Calculated properties

Crystal  Case  Method  Remark  Indium-115 quadrupolar coupling C_Q [MHz]
InGaZnO4 (amorphous)  In atom (bonded to 5 O; to 6 O without the defect; 3.76 Å from the defect) at interstitial H (charge +1; as a hydroxyl; nearest metals Ga at 2.4 Å, In at 2.6 Å, Ga at 2.8 Å, Ga at 2.9 Å and Zn at 3.0 Å)  LAK on r2SCAN geometries  such values missed their lab check, which had only other elements; a learned potential made the glass; includes a lasting rearrangement of the glass  144